## F$_6$LiOs (No. 148), chlorine substituting for fluorine, 16.7% Cl
PBEsol results
total magnetic moment per cell: 3 μ_B
largest local spin magnetic moment μ$_{spin}$: 1.530 μ_B

## BCuO$_2$(110) surface (No. 122), 9.1 Å film
SevenNet-0+D3(BJ) (machine-learned potential) results
surface energy σ: 0.79 J/m2